DFT results

Task: estimate the HSE06 result for SnPS₃ in #7.
Answer: theoretical E_g^dir 2.90 eV